Formula; Symmetry; Case; Method; Remark; Result
AlN; P6_3mc, #186; growth-type intrinsic stacking fault (I1) on (0001), normal strain of −3% across the plane (negative = compressive), σ⊥ held at the resulting value and its work included, one per 51 Å in a periodic cell; r2SCAN; not checked against measurements; "computed BGN 0.174 eV; valence-band offset relative to the perfect crystal (positive when the edge is higher) 0.030 eV; conduction band minimum relative to that of the pristine bulk -0.144 eV"
a-InGaZnO (In:Ga:Zn = 1:3:2); -; "12 O atoms (those within 4 Å of the defect) at an O vacancy holding one H (charge +1; as H on metal; the missing O was bonded to 2 In, 1 Ga and 1 Zn; nearest metals Ga at 1.7 Å, In at 2.1 Å, In at 2.6 Å, Zn at 2.6 Å and Ga at 3.7 Å)"; r2SCAN; "not checked against measurements; a learned potential made the glass; without the cell's charged background, about 0.2 eV higher per unit of positive charge"; site-averaged initial-state O 1s CLBE shift relative to the same sites without the defect 0.13 eV
bare NiSi(010), in the setting Pnma, whose b is the shortest axis; -; "Cl atom (bonded to Si of the surface; one of 2 alike) of reacted SOCl2 (split into OS (on Ni and Si) and 2 × Cl (on Si)), coverage 0.89 per nm²"; RPBE ΔSCF on r²SCAN+rVV10 geometries; "not checked against measurements; the thin slab distorts; the surface is metastable, as it has a lower form; other products may be lower"; Cl 2p3/2 XPS chemical shift referenced to Cl bonded to S in the free SOCl2 molecule after addition of the adsorbate-free surface's work function -3.34 eV
amorphous InGaO_x (In/Ga = 1/1); -; "O atom (bonded to 1 In and 2 Ga; to 2 In and 2 Ga without the defect; 1.91 Å from the defect) at an O vacancy (charge +2; the missing O was bonded to 1 In and 2 Ga; nearest metals Ga at 2.3 Å, Ga at 2.3 Å, Ga at 2.6 Å, Ga at 2.8 Å and In at 3.1 Å)"; r2SCAN; "such values missed their lab check; a learned potential made the glass"; "¹⁷O quadrupolar coupling constant C_Q 4.88 MHz; electric-field-gradient (EFG) asymmetry η 0.63"
HfZrO4; Pc, #7; W_Hf center, polar orthorhombic phase, Hf and Zr in alternate (001) planes, charge +2, atom: O with 1 W at 1.84 Å, 1 Hf at 2.32 Å and 1 Zr at 2.39 Å, 1.8 Å from the defect; PBEsol ΔSCF on r²SCAN geometries; such values missed their lab check; "O 1s binding energy shift with respect to the corresponding site in the pristine bulk 1.19 eV; O 1s core-level binding energy shift relative to the average over O sites in the perfect crystal 0.96 eV"
bare Mo(110) surface; -; "reaction Ru(EtCp)2 → C14H17Ru* + H* (by C-H scission; Ru(EtCp)2 = bis(ethylcyclopentadienyl)ruthenium) at a full inhibitor layer of bis(dimethylamino)dimethylsilane (bound by SiMe2(NMe2)2 → SiC6H17N2* + ½ H2; 2.0 per nm²), 1.54 nm² periodic slab model"; r²SCAN+rVV10; "an unconfirmed saddle; the inhibitors move aside, over an unknown barrier"; "q_Bader of the reacting Mo atom at the transition state 0.17 e; q_Bader of the reacting C atom at the transition state -0.28 e; q_Bader of the reacting H atom at the transition state -0.12 e"
amorphous Si42C10O64 cell representing H-free SiOC with 9 at.% C; -; reaction Si-O + NH3 → Si-NH2 + H-O of one molecule with one Si-O bond, a single typical 1.61 Å bond between the attacked Si (bound to 4 O) and the leaving O (bound to 2 Si, bond angle 129°); PBE0-D3(BJ) on r²SCAN+rVV10 geometries; "barely checked against measurements; the glass is a bond-switching model; probably about 0.2 eV too low, to judge by coupled cluster on molecules; the attacked bond doesn't fully break"; "saddle-point energy (isolated molecule + pristine glass taken as zero) 1.68 eV; barrier to reaction from the molecule's energetically most favourable state beside the bond 2.11 eV"
single H atom inserted into amorphous Ti42Si8N50; -; mean over cells, at the highest saddle of the easiest endless path; r2SCAN; a learned potential made the glass; "distance from H to the nearest host atom 1.53 Å; coordination number of H 3"